Simulation summary

gaseous GeCl2(NMe2)2⁺, doublet, cation of: dichlorobis(dimethylamino)germane by ωB97X-D3(BJ) -> centre-to-ligand Ge–Cl distance 2.100 Å, shortest Ge–N bond length (central atom to ligand) 1.764 Å, longest centre–ligand distance r_max(Ge–N) 1.969 Å, angle between two Ge–Cl bonds 114 °, smallest ∠(Cl–Ge–N) 99 °, θ_max(Cl–Ge–N) 116 °
gaseous GeCl2(OtBu)⁺, singlet, cation of: (tert-butoxo)dichlorogermanium by ωB97X-D3(BJ) (remark: the ion is at best metastable) -> centre-to-ligand Ge–Cl distance 2.053 Å, r(Ge-O) 1.676 Å, angle between two Ge–Cl bonds 117 °, smallest ∠(Cl–Ge–O) 116 °, θ_max(Cl–Ge–O) 127 °
gaseous GeCl2Br2⁺, doublet, cation of: dibromodichlorogermane by ωB97X-D3(BJ) -> centre-to-ligand Ge–Cl distance 2.061 Å, centre-to-ligand Ge–Br distance 2.321 Å, angle between two Ge–Br bonds 78 °, θ(Br–Ge–Cl) 114 °, angle between two Ge–Cl bonds 118 °
first transition state in the aqueous cleavage of the Ge-Cl bond of Ge(OH)3-Cl by HF with H3O⁺, 3 further explicit waters, etchant at 1 mol/L, its parts already together, associative path; at this point: Ge-F forms and H transfer by B3LYP-D4/C-PCM -> Ge-Cl bond distance (bond to the leaving group) 2.173 Å, modulus of the imaginary frequency ω_i 141 1/cm, forming Ge–F bond distance 2.422 Å, angle of the bond being formed to the leaving-group bond 179 °
GeCl4 + AlH3 → GeHCl3 + AlH2Cl (gas-phase ligand exchange) by ωB97X-D3(BJ) -> bond length r(Ge–Cl) (reactant 1, reacting bond) 2.11 Å, Mayer bond order in reactant 1 of the Ge–Cl bond involved in the reaction 1.12, Hirshfeld charge of Ge in the first reactant 0.42 e, bond distance d(Al–H) (reactant 2, reacting bond) 1.59 Å, Mayer bond order (MBO) of the reactive Al–H bond in the second reactant 0.95, Hirshfeld charge on Al in the second reactant 0.49 e
the transition state of the gas-phase ligand exchange GeCl4 + SiH3N(CH3)2 → GeCl3N(CH3)2 + SiH3Cl, singlet path by ωB97X-D3(BJ) -> interatomic distance R(Ge-Cl) of the cleaving bond 2.51 Å, Ge–Cl Mayer BO (bond being broken) 0.47, interatomic distance R(Si-N) of the cleaving bond 1.99 Å, Si–N Mayer BO (bond being broken) 0.65, forming Ge–N bond length 1.94 Å, MBO of the forming Ge–N bond 0.73
gaseous GeClBr⁻, doublet, anion of: bromochlorogermylene by ωB97X-D3(BJ) -> r(Ge-Cl) 2.306 Å, r(Ge-Br) 2.475 Å, θ(Br–Ge–Cl) 98 °
first transition state in the aqueous cleavage of the Ge-Cl bond of Ge(OH)3-Cl by OH⁻, 3 further explicit waters, etchant at 1 mol/L, associative path; at this point: Ge-O forms by B3LYP-D4/C-PCM -> Ge-Cl bond distance (bond to the leaving group) 2.278 Å, modulus of the imaginary frequency ω_i 55 1/cm, forming Ge–O bond distance 2.558 Å, angle of the bond being formed to the leaving-group bond 170 °
gaseous GeCl2(OMe2)⁺, doublet, cation of: dichloro(dimethyl ether)germanium by ωB97X-D3(BJ) -> centre-to-ligand Ge–Cl distance 2.103 Å, r(Ge-O) 1.944 Å, angle between two Ge–Cl bonds 114 °, θ(Cl–Ge–O) 102 °
gaseous GeCl2(PMe3), name: dichloro(trimethylphosphine)germanium by ωB97X-D3(BJ) -> centre-to-ligand Ge–Cl distance 2.260 Å, r(Ge-P) 2.430 Å, angle between two Ge–Cl bonds 100 °, θ(Cl–Ge–P) 86 °
gaseous GeCl3(OSiH3), name: trichloro(siloxy)germane by ωB97X-D3(BJ) -> centre-to-ligand Ge–Cl distance 2.112 Å, r(Ge-O) 1.732 Å, smallest angle between two Ge–Cl bonds at the same Ge atom 109 °, largest Cl–Ge–Cl bond angle 110 °, smallest ∠(Cl–Ge–O) 109 °, θ_max(Cl–Ge–O) 110 °
second transition state in the aqueous cleavage of the Ge-Cl bond of Ge(OH)3-Cl by H2O2 (keeping its O-O bond), 3 further explicit waters, etchant at 1 mol/L, associative path; at this point: Ge-Cl breaks by B3LYP-D4/C-PCM -> Ge-Cl bond distance (bond to the leaving group) 2.813 Å, modulus of the imaginary frequency ω_i 79 1/cm